First-principles data

PBEsol on HSE06 geometries predicts that a W-on-Hf substitution neighboring a Mg-on-Hf substitution in monoclinic HfO2 (charge -1, spin 1/2, about C1 symmetry, nucleus: W with 7 O at 1.86 to 2.22 Å, part of the defect and with the most spin) (remark: transition-metal guests' couplings missed their lab check; much of the isotropic part may be the PAW potential's error; the PAW potential made test molecules' isotropic parts too large; the orbital term is left out, and may be large; the isotropic part lacks core polarization) has a ¹⁸³W Fermi contact coupling a_iso of -106 MHz.